Calculated properties

HSE06 predicts that BaCa₂MnPHF₄ (No. 129) has a calculated minimum direct energy gap of 1.61 eV.
HSE06 gives CoSbO4 (I41md) a calculated minimum direct energy gap of 3.49 eV, a density ρ of 6.71 g/cm3 and an E_hull (compound itself excluded from the hull) of 63 meV atom⁻¹.